r2SCAN predicts that an O atom (bonded to 3 In and 2 Zn; to 3 In and 1 Zn without the defect; 3.35 Å from the defect) at an O vacancy (charge 0; the missing O was bonded to 2 In and 2 Zn; nearest metals In at 1.7 Å, Zn at 2.3 Å, In at 2.5 Å, Zn at 2.6 Å and Zn at 3.1 Å) in amorphous In-Zn oxide (In:Zn = 1:3) (remark: not checked against measurements; a learned potential made the glass; it may ionize in a larger cell; includes a lasting rearrangement of the glass; with the core hole its sign may differ) has an initial-state O 1s core-level binding energy shift relative to the O average in the defect-free film of 0.32 eV and an O 1s binding energy shift in the initial-state approximation, relative to the same atom without the defect of -0.38 eV.
RPBE//r²SCAN+rVV10 predicts that the reaction Mo(CO)3* → Mo(CO)3(g) at the added Mo atom (originally bonded to 4 Mo) on Mo(110) with an adatom (1.75 nm² cell) (remark: not checked against measurements; a state may be metastable; a structure isn't fully relaxed) has a ΔE_des of the etch product of 4.22 eV.
RPBE//rev-vdW-DF2 gives Al(CH2CHCH2)(C2H5)2* dissociation into Al(CH2CHCH2)(C2H5)* and C2H5* on the Al/Ni-terminated NiAl(110) surface (remark: this method puts whole depositions too far uphill) a reaction energy with each species adsorbed separately of -0.21 eV.
r2SCAN predicts that Si-terminated C54 TiSi2(010) under a thin melt-quenched Al2O3 layer (layer of 49 atoms per nm², mean of 2 samples, cut with its top layer 0.72 Å above the next (Ti) layer, 163 Å² surface cell, with a the shortest axis and c the longest) (remark: not checked against measurements; a learned potential made the layer; the bare face reconstructs in this cell) has a k∥-conserving fraction of electron reflection of 0.32 and an interband reflection fraction for electrons of 0.52.
scalar-relativistic MP2 predicts that an isolated pair of neutral Mg and Rh atoms (lowest electronic state found, relative to the separate atoms) (remark: not checked against measurements) has an interatomic potential energy U(r) at r = 0.2 Å of 9905.3 eV, an interatomic potential energy U(r) at r = 0.25 Å of 6075.4 eV, an interatomic potential energy U(r) at r = 0.3 Å of 3971.7 eV, an interatomic potential energy U(r) at r = 0.35 Å of 2748.6 eV, an interatomic potential energy U(r) at r = 0.4 Å of 1978.3 eV and an interatomic potential energy U(r) at r = 0.45 Å of 1431.0 eV.
scalar-relativistic r²SCAN predicts that an isolated pair of neutral Li and Si atoms (lowest electronic state found, spin-unrestricted) has a mean-square total spin ⟨S²⟩ at a distance of 0.25 Å of 0.76, a mean-square total spin ⟨S²⟩ at a distance of 0.3 Å of 0.78, a mean-square total spin ⟨S²⟩ at a distance of 0.35 Å of 0.78, a mean-square total spin ⟨S²⟩ at a distance of 0.4 Å of 0.78, a mean-square total spin ⟨S²⟩ at a distance of 0.45 Å of 0.78 and a mean-square total spin ⟨S²⟩ at a distance of 0.5 Å of 0.78.
RPBE predicts that 6-atom Pt nucleus on Pt(111) (homoepitaxy) (lowest-energy geometry found, no chemical reaction with the support) (remark: the same calculation in r2SCAN+rVV10 missed its lab check; a larger cell may hold a lower, longer shape) has a cluster binding energy per atom vs. separated adatoms on the surface (positive = bound) of 0.43 eV, an energy cost of splitting off one atom as an isolated adatom of 0.86 eV, an excess energy per atom relative to the bulk metal of 0.53 eV, a per-atom atomization energy of the supported cluster, to free atoms and the bare surface of 4.30 eV, a ΔE of fission into supported clusters of size 4 and 2 of 1.23 eV and a ΔE of fission into supported clusters of size 3 and 3 of 0.89 eV.
r²SCAN with a full core hole gives an O atom (neighbours Zn at 1.89 Å (which has 4 O), Zn at 1.96 Å (4 O), In at 2.05 Å (4 O), In at 2.62 Å (6 O); 1.84 Å from the defect) at an O vacancy (charge +2; the missing O was bonded to 2 In, 1 Ga and 1 Zn; nearest metals Zn at 2.0 Å, In at 2.2 Å, Ga at 2.3 Å, In at 2.6 Å and Zn at 3.1 Å) in amorphous oxide with a metal composition of In:Ga:Zn = 4:2:3 (spectral broadening 1 eV, measured ZnO peak used as the energy calibration standard) (remark: not checked against measurements; a learned potential made the glass) a cross section at the 1st of 3 maxima in the O K-edge NEXAFS spectrum of 0.96 Mb, an O K-edge XAS peak cross-section (peak 2 of 3) of 0.97 Mb and an O K-edge XANES peak cross-section (peak 3 of 3) of 0.56 Mb.
PBE0-D3(BJ)//ωB97X-D3(BJ) predicts that the reactant complex of the gas-phase oxidative addition Rh(acac) + H2O → RhH(acac)(OH) (triplet; acac: acetylacetonate) (remark: not checked against measurements; a ground state's spin is unsure) has an enthalpy relative to the separated reactants at 298 K of -59.6 kJ mol⁻¹.
PBEsol ΔSCF on r²SCAN+rVV10 geometries predicts that a C atom (in C12H31N4W; bonded to 3 H and N; C-N 1.47 Å; one of 2 alike) of reacted W(NtBu)2(NMe2)2 (turned into C12H31N4W (with H from the slab, on O)) on α-quartz SiO2(0001) with 9.7 geminal silanols per nm² (coverage 0.70 per nm²) (remark: its lab check passed, but had no case like this; other products may be lower) has a C 1s core-level binding energy (CLBE, from the surface's pre-adsorption vacuum level, aligned to one measured peak) of 291.08 eV.
transition-state theory on r²SCAN+rVV10 gives the reaction [C5H4N]* + Hf(NMe2)4 → NMe2* + [C5H4N]Hf(NMe2)3* (Hf(NMe2)4 = tetrakis(dimethylamido)hafnium) at a full inhibitor layer of pyridine (bound by pyridine → C5H4N* + ½ H2; 4.7 per nm²), less one molecule per cell, on bare Cu(111) (1.48 nm² cell, gas at 10 Pa) (remark: not checked against measurements; from a constrained structure, not a true saddle; the final products' energy is unknown; with estimated vibrations) a log10 of the net rate per site in s⁻¹ at 150 °C, for this reaction in the absence of competing ones of -21.7, a log10 of the net rate per site in s⁻¹ at 250 °C, for this reaction in the absence of competing ones of -18.6 and a log10 of the net rate per site in s⁻¹ at 350 °C, for this reaction in the absence of competing ones of -16.5.
DLPNO-CCSD(T)/CBS//B3LYP-D4 plus ωB97M-V/SMD solvation predicts that the aqueous reaction HF + [Si(OH)3(OAl(OH)3)]⁻ → SiF(OH)3 + [Al(OH)4]⁻ (undissociated molecules at 1 mol/L in pure water, no explicit solvent) (remark: checked against only a few measurements; the continuum hydrates HF too weakly; continuum solvation is poor at so high a charge) has a change in Gibbs energy on reaction at 25 °C of -10.2 kJ mol⁻¹.
r²SCAN+rVV10//rev-vdW-DF2 gives N(CH3)2 adsorbed on Si-terminated tetragonal MoSi2(112) precovered with 2.4 N(CH3)2 per nm² (1.24 nm² cell) (remark: the same calculation in rev-vdW-DF2 missed its lab check on clean surfaces) an E_form (ref. CH4(g), NH3(g), H2(g)) of 1.01 eV and an adsorption energy penalty vs. the clean surface (positive = weaker binding) of 0.22 eV.
LAK on r²SCAN geometries gives an O atom (bonded to 3 In and 1 Zn; 3.18 Å from the defect) at an O vacancy (charge 0; the missing O was bonded to 4 In; nearest metals In at 1.8 Å, In at 2.0 Å, In at 2.8 Å, In at 2.8 Å and In at 3.7 Å) in amorphous indium zinc oxide with an atomic In:Zn ratio of 5:1 (remark: such values missed their lab check; a learned potential made the glass; the structure isn't a minimum in HSE06; it may ionize in a larger cell; includes a lasting rearrangement of the glass) a NQCC C_Q for ¹⁷O of -2.58 MHz.
r²SCAN with HSE06 band edges gives Au on the Ge site (AuGe) in zinc-blende GeSi (remark: unreliable, as a larger cell changes the relaxation energy greatly) a mean phonon energy Eph for capture of a hole by the -1 charge state of 34 meV.
ωB97M-V//ωB97X-D3(BJ) gives the product complex of the gas-phase protolysis Cu(Me-amd) + HCOOH → Cu(HCOO) + HMe-amd (singlet; HMe-amd: N,N'-dimethylacetamidine, Me-amd: N,N'-dimethylacetamidinate) (remark: not checked against measurements) an enthalpy relative to the separated reactants at 298 K of -237.2 kJ mol⁻¹.